Relaxed structures from a DFT study of interstitial H near the interface of amorphous Al2O3 on monolayer MoS2

They can include metastable forms and reference structures, such as a clean host or a free molecule. Learned potentials proposed many of the starting structures, and made any amorphous part.

A periodic cell (Al60H9Mo16O94S32, charge -1), relaxed in r2SCAN+rVV10:
211
Lattice="12.6898 0 0 0 10.9897 0 0 0 19.6064" pbc="T T T"
S 3.628 1.581 1.445
S 0.363 1.587 1.526
S 6.769 1.56 1.491
S 9.931 1.557 1.502
S 1.998 4.316 1.504
S 5.185 4.314 1.478
S 8.348 4.317 1.486
S 11.52 4.318 1.475
S 0.424 7.077 1.495
S 3.599 7.065 1.503
S 6.764 7.066 1.502
S 9.926 7.077 1.495
S 2.016 9.773 1.536
S 5.172 9.798 1.515
S 8.348 9.804 1.513
S 11.51 9.799 1.538
Mo 2.019 0.683 2.937
Mo 5.173 0.66 3.045
Mo 3.6 3.393 3.033
Mo 6.764 3.395 3.046
Mo 9.936 3.405 3.042
Mo 2.009 6.137 3.048
Mo 5.186 6.125 3.05
Mo 11.517 6.142 3.031
Mo 11.514 0.65 3.074
Mo 8.345 0.651 3.06
Mo 0.409 3.412 3.061
Mo 8.349 6.143 3.051
Mo 0.429 8.87 3.107
Mo 3.582 8.862 3.106
Mo 6.764 8.887 3.069
Mo 9.931 8.89 3.08
S 0.46 1.541 4.593
S 3.562 1.537 4.573
S 6.754 1.57 4.611
S 9.932 1.582 4.61
S 2.013 4.309 4.601
S 5.176 4.291 4.609
S 8.35 4.309 4.607
S 11.514 4.33 4.588
S 0.41 7.015 4.614
S 3.604 7.011 4.623
S 6.764 7.048 4.619
S 9.939 7.049 4.612
S 5.184 9.82 4.624
S 8.344 9.811 4.63
S 11.516 9.812 4.638
S 2.007 9.576 4.814
H 2.01 8.451 5.679
H 2.08 10.773 6.545
H 8.359 6.98 6.764
H 9 1.834 7.002
H 3.191 2.374 7.291
O 11.368 3.561 7.347
O 2.227 2.685 7.367
O 2.282 10.969 7.478
O 11.652 6.63 7.711
O 8.523 6.933 7.719
O 10.536 9.198 7.685
O 12.332 0.692 7.843
O 9.423 1.648 7.846
O 4.714 2.091 7.789
O 0.746 8.947 7.883
O 6.647 4.608 8.023
Al 11.198 2.06 8.135
O 3.859 4.845 8.104
Al 12.004 4.935 8.127
O 1.073 5.392 8.068
Al 1.321 1.368 8.237
Al 10.227 7.597 8.197
Al 11.99 9.924 8.228
Al 0.765 7.191 8.306
O 2.729 7.628 8.328
Al 5.251 3.657 8.4
O 4.55 9.941 8.441
Al 2.209 4.114 8.467
Al 2.512 9.433 8.473
Al 7.127 6.126 8.612
O 5.621 7.188 8.591
Al 5.157 0.661 8.69
Al 3.963 6.47 8.766
O 6.829 1.118 9.132
O 0.496 2.82 9.235
Al 8.549 1.447 9.402
Al 5.532 8.78 9.377
O 2.344 1.156 9.68
O 10.833 1.981 9.902
O 11.576 4.874 9.865
O 10.109 7.27 9.908
O 0.245 7.357 10.018
O 12.018 9.953 10.02
O 9.358 0.08 10.179
O 5.265 3.447 10.203
O 2.642 3.823 10.156
O 2.162 9.704 10.247
O 7.603 6.245 10.319
O 6.897 9.392 10.256
O 4.858 0.601 10.506
O 3.715 6.214 10.529
O 8.023 2.618 10.642
Al 1.633 2.457 10.656
Al 11.799 3.296 10.656
Al 11.194 0.337 10.811
Al 11.535 6.443 10.758
Al 6.204 1.975 10.863
O 4.656 8.62 10.9
Al 0.578 8.898 10.914
Al 3.13 0.199 10.956
Al 4.006 4.505 11.117
Al 8.237 10.142 11.11
Al 8.944 7.194 11.327
O 0.104 1.009 11.392
Al 3.429 7.607 11.644
O 0.509 3.31 11.844
Al 6.846 5.658 11.791
Al 5.635 9.997 11.759
O 9.181 8.88 11.865
O 7.06 0.224 12.01
O 10.575 3.562 12.028
O 2.612 1.725 12.143
Al 8.852 3.17 12.065
O 10.242 6.262 12.107
O 1.77 7.984 12.149
O 5.325 5.018 12.305
O 12.576 5.757 12.264
O 12.062 8.476 12.335
O 3.916 10.403 12.428
O 10.631 10.889 12.51
O 5.872 2.331 12.633
O 2.885 4.435 12.647
O 7.719 4.362 12.683
O 7.749 6.844 12.748
Al 0.745 1.606 12.91
Al 1.014 4.489 13.106
Al 10.959 4.973 13.094
Al 0.47 7.223 13.147
Al 10.567 9.178 13.054
O 8.824 1.857 13.211
O 6.219 9.069 13.194
O 4.023 7.182 13.323
Al 7.088 1.296 13.63
Al 3.215 2.756 13.628
Al 10.324 1.11 13.723
Al 6.09 3.866 13.705
O 1.415 0.087 13.769
Al 3.152 10.869 13.882
Al 3.403 5.645 14.024
O 12.005 1.608 14.092
O 1.486 2.908 14.147
Al 8.128 5.772 14.108
O 1.571 5.933 14.154
Al 4.93 8.44 14.18
O 12.194 4.396 14.32
O 9.652 4.834 14.316
O 4.341 3.935 14.505
O 9.465 8.701 14.48
O 3.748 1.339 14.665
O 12.1 7.196 14.681
O 6.885 2.665 14.831
O 6.574 5.302 14.807
Al 7.508 9.19 14.771
O 6.961 10.952 14.815
O 3.686 9.547 14.939
O 11.706 9.801 14.905
Al 0.275 10.981 15.093
O 9.783 0.488 15.23
Al 12.604 2.872 15.4
O 6.047 8.291 15.513
Al 0.066 5.685 15.682
O 8.484 6.613 15.721
O 3.666 5.935 15.811
Al 10.146 7.175 15.772
Al 9.922 4.39 16.047
Al 12.555 8.419 16.007
Al 10.045 9.851 16.037
O 1.18 9.647 16.126
O 10.818 2.864 16.246
O 0.516 1.322 16.26
Al 4.408 4.389 16.287
Al 4.095 1.477 16.419
O 11.02 5.716 16.412
O 8.261 9.672 16.444
O 0.688 4.157 16.496
Al 2.897 9.571 16.515
Al 7.032 2.798 16.6
Al 7.105 5.554 16.595
O 0.976 7.038 16.64
Al 7.081 0.066 16.663
Al 9.868 1.441 16.706
O 3.357 3.044 16.825
O 8.347 4.176 16.786
O 10.91 8.398 16.778
O 5.751 1.364 16.888
O 5.915 4.136 17.05
Al 2.658 6.667 17.119
O 3.019 0.242 17.201
O 8.175 1.487 17.158
Al 5.588 8.124 17.206
O 3.657 8.188 17.327
O 10.594 0.035 17.485
Al 1.979 3.854 17.641
Al 1.372 0.825 17.695
O 6.338 6.692 17.678
O 5.96 9.833 17.704
H 11.351 10.854 18.079
O 2.692 5.313 18.176
H 5.515 10.233 18.461
O 1.522 2.394 18.567
O 0.369 10.753 18.591
H 0.654 10.178 19.306
H 1.007 2.387 19.401

A periodic cell (Al60H9Mo16O94S32, charge -1), relaxed in r2SCAN+rVV10:
211
Lattice="12.6898 0 0 0 10.9897 0 0 0 19.6064" pbc="T T T"
S 10.002 1.74 1.541
S 3.662 1.755 1.522
S 6.846 1.751 1.519
S 11.595 4.492 1.549
S 2.045 9.989 1.484
S 5.309 10.009 1.458
S 8.425 9.964 1.535
S 0.446 1.749 1.599
S 2.069 4.497 1.603
S 5.235 4.501 1.584
S 8.412 4.493 1.552
S 0.519 7.204 1.571
S 3.669 7.181 1.604
S 6.794 7.199 1.594
S 9.99 7.226 1.563
S 11.554 9.96 1.559
Mo 3.696 9.114 2.916
Mo 2.073 0.817 3.067
Mo 5.258 0.82 3.059
Mo 8.415 0.812 3.085
Mo 11.571 0.802 3.111
Mo 3.659 3.545 3.125
Mo 0.471 3.567 3.136
Mo 6.84 3.55 3.108
Mo 10.004 3.576 3.104
Mo 8.408 6.305 3.126
Mo 11.595 6.316 3.109
Mo 0.479 9.056 3.083
Mo 6.829 9.076 3.085
Mo 9.994 9.061 3.118
Mo 2.096 6.295 3.199
Mo 5.215 6.28 3.211
S 3.666 1.687 4.628
S 6.83 1.706 4.65
S 9.991 1.736 4.647
S 2.127 9.922 4.553
S 5.214 9.955 4.601
S 0.484 1.702 4.663
S 2.051 4.42 4.701
S 5.27 4.395 4.699
S 8.419 4.469 4.676
S 11.578 4.506 4.657
S 0.477 7.246 4.683
S 10.004 7.231 4.668
S 6.836 7.251 4.692
S 8.403 9.982 4.659
S 11.597 9.965 4.665
S 3.657 6.77 5.13
H 3.697 8.102 5.3
H 2.027 10.66 6.542
H 8.284 7.023 6.765
H 8.992 1.836 7.005
H 3.189 2.317 7.297
O 11.352 3.502 7.328
O 2.22 2.625 7.356
O 2.262 10.901 7.455
O 11.632 6.575 7.689
O 8.493 6.899 7.705
O 10.522 9.145 7.658
O 12.32 0.637 7.823
O 9.412 1.602 7.839
O 4.698 2.03 7.777
O 0.732 8.89 7.856
O 6.631 4.547 8.016
Al 11.192 2.006 8.129
O 3.84 4.774 8.108
Al 11.984 4.882 8.103
O 1.054 5.334 8.05
Al 1.311 1.306 8.216
Al 10.207 7.545 8.171
Al 11.977 9.868 8.203
Al 0.747 7.136 8.279
O 2.712 7.57 8.307
Al 5.234 3.596 8.393
O 4.534 9.88 8.422
Al 2.184 4.051 8.461
Al 2.493 9.372 8.456
Al 7.109 6.07 8.594
O 5.6 7.128 8.572
Al 5.141 0.598 8.677
Al 3.942 6.407 8.745
O 6.81 1.059 9.117
O 0.48 2.762 9.213
Al 8.527 1.391 9.386
Al 5.515 8.719 9.361
O 2.333 1.096 9.659
O 11.556 4.824 9.841
O 10.831 1.924 9.897
O 10.09 7.218 9.883
O 0.227 7.304 9.993
O 12.002 9.898 9.995
O 9.343 0.028 10.16
O 5.242 3.381 10.193
O 2.615 3.761 10.15
O 6.881 9.335 10.237
O 2.147 9.645 10.229
O 7.586 6.191 10.301
O 4.842 0.535 10.493
O 3.693 6.159 10.511
Al 1.607 2.388 10.642
O 8.004 2.564 10.624
Al 11.777 3.255 10.642
Al 11.517 6.395 10.735
Al 11.188 0.282 10.794
Al 3.11 0.139 10.942
Al 6.186 1.915 10.851
O 4.64 8.563 10.884
Al 0.561 8.844 10.893
Al 3.984 4.449 11.099
Al 8.22 10.091 11.087
Al 8.925 7.143 11.304
O 0.111 0.937 11.375
Al 3.41 7.552 11.626
Al 5.615 9.944 11.741
O 0.484 3.249 11.827
Al 6.827 5.607 11.773
O 9.163 8.829 11.843
O 7.043 0.173 11.988
Al 8.832 3.119 12.046
O 10.553 3.518 12.008
O 2.597 1.669 12.13
O 10.225 6.216 12.086
O 1.751 7.929 12.129
O 12.558 5.704 12.241
O 5.306 4.966 12.283
O 12.043 8.424 12.312
O 3.894 10.344 12.415
O 10.62 10.837 12.49
O 5.855 2.277 12.619
O 2.864 4.384 12.631
O 7.699 4.311 12.665
O 7.731 6.794 12.728
Al 0.731 1.548 12.898
Al 10.548 9.124 13.031
Al 0.994 4.435 13.085
Al 10.939 4.928 13.075
Al 0.45 7.171 13.127
O 8.808 1.805 13.19
O 6.2 9.02 13.178
O 4.003 7.133 13.307
Al 7.073 1.246 13.614
Al 3.197 2.706 13.611
Al 10.308 1.058 13.702
Al 6.074 3.816 13.685
O 1.399 0.037 13.765
Al 3.136 10.821 13.869
Al 3.382 5.596 14.006
O 11.988 1.559 14.073
O 1.468 2.858 14.128
Al 8.108 5.725 14.09
O 1.549 5.882 14.135
Al 4.908 8.393 14.164
O 12.174 4.347 14.298
O 9.632 4.789 14.296
O 4.325 3.887 14.483
O 9.451 8.651 14.46
O 3.733 1.292 14.649
O 12.082 7.151 14.66
O 6.871 2.617 14.813
O 6.554 5.253 14.79
Al 7.489 9.14 14.754
O 6.942 10.902 14.797
O 3.665 9.5 14.93
O 11.692 9.755 14.895
Al 0.26 10.935 15.088
O 9.763 0.439 15.208
Al 12.585 2.828 15.378
O 6.026 8.245 15.497
Al 0.05 5.64 15.66
O 8.465 6.567 15.702
O 3.646 5.886 15.794
Al 10.127 7.129 15.75
Al 9.905 4.343 16.026
Al 12.537 8.373 15.991
Al 10.03 9.804 16.021
O 1.159 9.606 16.13
O 0.502 1.286 16.244
O 10.799 2.817 16.224
Al 4.4 4.343 16.261
Al 4.079 1.433 16.404
O 11.003 5.669 16.39
O 8.245 9.624 16.424
O 0.671 4.113 16.473
Al 2.879 9.53 16.509
Al 7.063 0.018 16.645
Al 7.017 2.751 16.582
Al 7.09 5.508 16.579
O 0.959 6.994 16.617
Al 9.85 1.394 16.684
O 3.344 3.005 16.802
O 8.332 4.13 16.768
O 10.892 8.349 16.76
O 5.735 1.319 16.871
O 5.901 4.089 17.034
O 8.158 1.439 17.139
Al 2.639 6.624 17.102
O 2.999 0.205 17.19
Al 5.571 8.077 17.19
O 3.638 8.143 17.315
O 10.574 10.98 17.466
Al 1.967 3.819 17.614
Al 1.357 0.803 17.683
O 6.322 6.645 17.661
O 5.943 9.785 17.686
H 11.344 10.826 18.051
O 2.662 5.277 18.166
H 5.544 10.171 18.477
O 1.527 2.369 18.558
O 0.321 10.763 18.578
H 0.594 10.255 19.346
H 1.037 2.366 19.409

A periodic cell (Al60H9Mo16O94S32, charge -1), relaxed in r2SCAN+rVV10:
211
Lattice="12.6898 0 0 0 10.9897 0 0 0 19.6064" pbc="T T T"
S 8.273 4.389 1.441
S 11.459 4.361 1.406
S 9.822 7.165 1.402
S 6.695 1.647 1.465
S 9.873 1.621 1.468
S 3.53 1.658 1.482
S 1.929 4.419 1.508
S 5.102 4.4 1.466
S 3.517 7.141 1.49
S 0.383 7.161 1.47
S 6.683 7.151 1.458
S 1.94 9.872 1.531
S 5.111 9.894 1.476
S 8.28 9.89 1.465
S 11.45 9.872 1.509
S 0.327 1.651 1.551
Mo 11.42 6.23 2.874
Mo 5.116 0.738 3.034
Mo 8.278 0.729 3.023
Mo 1.953 0.751 3.046
Mo 0.332 3.505 3.049
Mo 3.531 3.491 3.041
Mo 6.695 3.482 3.016
Mo 9.87 3.481 2.991
Mo 5.124 6.226 3.027
Mo 8.279 6.229 2.992
Mo 3.553 8.969 3.049
Mo 6.702 8.977 3.028
Mo 9.854 8.955 3.024
Mo 11.445 0.717 3.058
Mo 1.935 6.264 3.083
Mo 0.353 8.934 3.094
S 11.436 4.481 4.522
S 9.907 7.115 4.543
S 0.346 1.665 4.607
S 3.543 1.659 4.592
S 6.704 1.657 4.586
S 9.86 1.669 4.576
S 1.935 4.402 4.605
S 5.125 4.398 4.592
S 8.294 4.399 4.554
S 3.563 7.145 4.609
S 6.721 7.14 4.582
S 1.956 9.893 4.579
S 5.132 9.9 4.599
S 8.287 9.885 4.587
S 11.43 9.877 4.612
S 0.512 7.221 4.822
H 1.5 7.761 5.689
H 2.007 10.668 6.574
H 8.411 6.926 6.76
H 9.026 1.792 6.994
H 3.216 2.34 7.301
O 11.411 3.527 7.327
O 2.251 2.652 7.365
O 2.289 10.925 7.467
O 11.68 6.597 7.726
O 8.556 6.892 7.719
O 10.56 9.163 7.694
O 12.353 0.658 7.84
O 9.45 1.619 7.84
O 4.737 2.066 7.79
O 0.767 8.912 7.892
O 6.675 4.579 8.018
Al 11.225 2.034 8.129
O 3.891 4.818 8.095
Al 12.031 4.899 8.128
O 1.101 5.362 8.072
Al 1.34 1.336 8.237
Al 10.253 7.562 8.205
Al 12.011 9.892 8.238
Al 0.787 7.158 8.326
O 2.754 7.597 8.335
Al 5.282 3.629 8.402
O 4.578 9.921 8.432
Al 2.243 4.087 8.457
Al 2.535 9.4 8.476
Al 7.155 6.095 8.613
O 5.651 7.162 8.58
Al 5.19 0.637 8.692
Al 3.995 6.441 8.763
O 6.86 1.094 9.13
O 0.512 2.78 9.237
Al 8.583 1.425 9.405
Al 5.562 8.756 9.363
O 2.364 1.124 9.675
O 10.841 1.953 9.893
O 11.601 4.834 9.868
O 10.129 7.231 9.915
O 0.264 7.324 10.031
O 12.039 9.925 10.029
O 2.674 3.788 10.142
O 9.381 0.049 10.184
O 5.299 3.427 10.206
O 6.923 9.366 10.249
O 2.183 9.675 10.248
O 7.615 6.21 10.326
O 4.881 0.581 10.503
O 3.747 6.18 10.523
O 8.048 2.588 10.649
Al 1.66 2.432 10.655
Al 11.823 3.252 10.662
Al 11.204 0.306 10.814
Al 11.557 6.403 10.765
Al 6.231 1.947 10.873
O 4.681 8.596 10.877
Al 0.598 8.868 10.923
Al 3.153 0.172 10.952
Al 4.031 4.47 11.116
Al 8.257 10.113 11.112
Al 8.961 7.156 11.333
O 0.099 0.997 11.396
Al 3.453 7.586 11.623
O 0.54 3.287 11.844
Al 6.859 5.62 11.803
Al 5.655 9.964 11.754
O 9.197 8.845 11.867
O 7.076 0.2 12.006
O 10.601 3.525 12.037
O 2.624 1.687 12.141
Al 8.873 3.143 12.074
O 10.264 6.227 12.115
O 1.796 7.958 12.143
O 5.334 4.988 12.329
O 12.601 5.728 12.274
O 12.089 8.446 12.348
O 3.936 10.365 12.414
O 10.647 10.851 12.518
O 5.882 2.306 12.643
O 2.916 4.383 12.634
O 7.736 4.33 12.687
O 7.769 6.811 12.752
Al 0.768 1.579 12.91
Al 1.052 4.459 13.11
Al 10.986 4.938 13.101
Al 10.585 9.137 13.05
O 8.842 1.826 13.216
Al 0.513 7.19 13.153
O 6.243 9.041 13.19
O 4.06 7.16 13.278
Al 7.104 1.27 13.633
Al 3.242 2.729 13.644
Al 10.342 1.079 13.725
Al 6.084 3.837 13.743
O 1.431 0.051 13.768
Al 3.17 10.824 13.867
Al 3.483 5.604 13.99
O 12.025 1.578 14.097
Al 8.152 5.733 14.107
O 1.628 5.891 14.15
O 1.506 2.874 14.152
Al 4.957 8.39 14.173
O 12.224 4.371 14.33
O 9.673 4.793 14.319
O 9.501 8.655 14.488
O 3.784 1.288 14.641
O 4.33 3.919 14.553
O 12.173 7.175 14.694
O 6.895 2.628 14.841
O 6.6 5.272 14.803
Al 7.532 9.161 14.768
O 6.99 10.921 14.815
O 3.706 9.501 14.927
O 11.728 9.778 14.933
Al 0.299 10.956 15.097
O 9.803 0.463 15.235
Al 12.615 2.843 15.4
O 6.079 8.264 15.509
Al 0.086 5.658 15.687
O 3.784 6.021 15.727
O 8.496 6.572 15.73
Al 10.14 7.159 15.8
Al 12.583 8.389 16.02
Al 10.08 9.831 16.045
Al 9.924 4.368 16.055
O 1.21 9.612 16.135
O 0.546 1.298 16.263
O 10.831 2.844 16.252
Al 4.131 1.428 16.389
Al 4.316 4.433 16.431
O 11.033 5.696 16.406
O 8.294 9.639 16.442
O 0.692 4.13 16.518
Al 2.929 9.543 16.508
Al 7.023 2.77 16.608
Al 7.094 5.513 16.587
Al 7.114 0.036 16.663
Al 9.88 1.42 16.71
O 1.021 6.986 16.671
O 3.343 2.942 16.793
O 8.345 4.145 16.792
O 10.938 8.369 16.793
O 5.774 1.319 16.895
O 5.893 4.107 17.043
Al 2.734 6.66 17.026
O 3.052 0.202 17.198
O 8.189 1.463 17.163
Al 5.622 8.099 17.2
O 3.691 8.176 17.338
O 10.607 0.017 17.495
Al 2.001 3.767 17.606
Al 1.409 0.791 17.689
O 6.347 6.657 17.68
O 6.002 9.801 17.708
O 2.97 5.173 17.916
H 11.379 10.849 18.075
H 5.519 10.218 18.431
O 1.546 2.356 18.587
O 0.372 10.749 18.582
H 0.636 10.163 19.295
H 0.997 2.352 19.4

A periodic cell (Al60H9Mo16O94S32, charge -1), relaxed in r2SCAN+rVV10:
211
Lattice="12.6898 0 0 0 10.9897 0 0 0 19.6064" pbc="T T T"
S 11.613 4.435 1.537
S 3.687 7.099 1.463
S 0.499 7.172 1.497
S 2.078 9.942 1.482
S 0.487 1.693 1.613
S 3.73 1.662 1.586
S 6.843 1.672 1.609
S 10.008 1.694 1.57
S 2.096 4.391 1.556
S 5.275 4.418 1.556
S 8.431 4.459 1.565
S 6.845 7.235 1.611
S 9.994 7.203 1.553
S 5.308 9.946 1.625
S 8.403 9.937 1.612
S 11.558 9.938 1.55
Mo 3.652 8.938 2.93
Mo 2.105 0.759 3.095
Mo 11.601 0.767 3.122
Mo 0.505 3.533 3.128
Mo 3.691 3.504 3.124
Mo 6.862 3.535 3.131
Mo 10.032 3.542 3.113
Mo 2.095 6.252 3.057
Mo 5.242 6.254 3.101
Mo 8.436 6.284 3.132
Mo 11.61 6.279 3.074
Mo 0.493 9.01 3.05
Mo 10.031 9.025 3.13
Mo 5.297 0.759 3.223
Mo 8.45 0.785 3.154
Mo 6.853 9.062 3.235
S 11.617 4.483 4.645
S 0.52 7.188 4.612
S 3.672 7.209 4.617
S 2.143 9.87 4.557
S 0.517 1.679 4.666
S 3.658 1.678 4.686
S 10.05 1.718 4.678
S 6.896 1.754 4.723
S 5.26 4.44 4.678
S 2.101 4.46 4.661
S 8.455 4.454 4.684
S 6.831 7.167 4.707
S 10.046 7.188 4.668
S 8.517 9.948 4.729
S 11.651 9.921 4.665
S 5.657 10.171 5.164
H 4.519 9.481 5.347
H 1.957 10.648 6.55
H 8.271 7.025 6.758
H 8.948 1.805 6.994
H 3.169 2.324 7.29
O 11.338 3.507 7.32
O 2.203 2.635 7.352
O 2.235 10.907 7.445
O 11.621 6.579 7.683
O 8.482 6.905 7.699
O 10.509 9.149 7.652
O 12.3 0.643 7.815
O 9.385 1.601 7.827
O 4.685 2.041 7.772
O 0.716 8.895 7.85
O 6.62 4.557 8.008
O 1.041 5.34 8.042
Al 11.161 2.007 8.109
O 3.831 4.793 8.086
Al 11.972 4.885 8.098
Al 1.289 1.317 8.214
Al 10.196 7.549 8.165
Al 11.962 9.873 8.198
Al 0.735 7.14 8.273
O 2.697 7.575 8.301
Al 5.223 3.608 8.384
Al 2.179 4.065 8.447
Al 2.476 9.377 8.449
O 4.513 9.889 8.416
Al 7.097 6.08 8.588
O 5.589 7.14 8.566
Al 5.135 0.607 8.665
Al 3.931 6.42 8.742
O 6.799 1.07 9.115
O 0.466 2.767 9.213
Al 8.518 1.398 9.385
Al 5.5 8.73 9.355
O 2.318 1.104 9.652
O 11.545 4.823 9.836
O 10.805 1.929 9.878
O 10.08 7.219 9.877
O 0.215 7.308 9.988
O 11.989 9.904 9.99
O 2.611 3.773 10.135
O 9.329 0.03 10.157
O 5.233 3.395 10.184
O 6.865 9.344 10.231
O 2.131 9.652 10.223
O 7.574 6.197 10.295
O 4.829 0.545 10.482
O 3.684 6.166 10.506
Al 1.604 2.404 10.633
O 7.992 2.57 10.622
Al 11.77 3.247 10.629
Al 11.506 6.394 10.728
Al 11.167 0.286 10.786
Al 6.174 1.924 10.842
Al 3.099 0.146 10.931
O 4.626 8.571 10.878
Al 0.547 8.848 10.887
Al 3.976 4.457 11.095
Al 8.206 10.093 11.085
Al 8.916 7.145 11.298
O 0.079 0.954 11.369
Al 3.399 7.558 11.622
Al 5.603 9.949 11.737
O 0.478 3.258 11.819
Al 6.817 5.611 11.767
O 9.151 8.83 11.836
O 7.031 0.175 11.987
Al 8.823 3.123 12.043
O 10.546 3.515 12.002
O 2.583 1.676 12.119
O 10.213 6.214 12.078
O 1.739 7.934 12.124
O 12.547 5.709 12.236
O 5.296 4.972 12.279
O 12.032 8.429 12.307
O 3.884 10.353 12.407
O 10.603 10.84 12.486
O 5.842 2.283 12.611
O 2.854 4.389 12.623
O 7.689 4.316 12.66
O 7.722 6.797 12.723
Al 0.717 1.556 12.887
Al 10.535 9.128 13.025
Al 0.984 4.441 13.079
Al 10.93 4.927 13.067
Al 0.438 7.176 13.121
O 8.796 1.809 13.187
O 6.188 9.022 13.173
O 3.992 7.137 13.303
Al 7.06 1.249 13.607
Al 3.186 2.71 13.603
Al 10.296 1.062 13.698
Al 6.063 3.821 13.679
O 1.386 0.042 13.752
Al 3.123 10.824 13.861
Al 3.371 5.6 14.002
O 11.977 1.562 14.069
O 1.457 2.862 14.121
Al 8.098 5.728 14.084
O 1.539 5.886 14.13
Al 4.898 8.396 14.161
O 12.164 4.35 14.293
O 9.623 4.79 14.29
O 4.314 3.891 14.476
O 9.439 8.656 14.455
O 3.721 1.296 14.642
O 12.071 7.154 14.655
O 6.858 2.62 14.807
O 6.544 5.257 14.785
Al 7.479 9.144 14.75
O 6.931 10.906 14.793
O 3.654 9.503 14.921
O 11.681 9.759 14.888
Al 0.249 10.94 15.078
O 9.753 0.443 15.205
Al 12.576 2.83 15.374
O 6.015 8.252 15.495
Al 0.04 5.643 15.655
O 8.456 6.57 15.696
Al 10.118 7.132 15.745
O 3.634 5.888 15.791
Al 9.895 4.346 16.02
Al 12.527 8.377 15.985
Al 10.02 9.807 16.015
O 1.149 9.609 16.118
O 0.493 1.287 16.238
O 10.79 2.82 16.22
Al 4.39 4.345 16.254
Al 4.068 1.436 16.396
O 10.993 5.672 16.385
O 8.235 9.627 16.42
O 0.662 4.115 16.469
Al 2.868 9.532 16.5
Al 7.053 0.021 16.642
Al 7.006 2.754 16.575
Al 7.08 5.511 16.574
O 0.949 6.997 16.612
Al 9.84 1.397 16.68
O 3.334 3.008 16.796
O 8.322 4.132 16.761
O 10.881 8.352 16.754
O 5.725 1.32 16.864
O 5.891 4.092 17.027
O 8.148 1.443 17.134
Al 2.628 6.626 17.098
O 2.99 0.205 17.182
Al 5.561 8.081 17.189
O 3.628 8.146 17.308
O 10.567 10.984 17.462
Al 1.957 3.819 17.612
Al 1.347 0.8 17.676
O 6.311 6.647 17.656
O 5.936 9.787 17.691
H 11.331 10.824 18.051
O 2.648 5.28 18.164
H 5.54 10.177 18.481
O 1.52 2.364 18.552
O 0.325 10.752 18.577
H 0.607 10.237 19.337
H 1.058 2.353 19.418
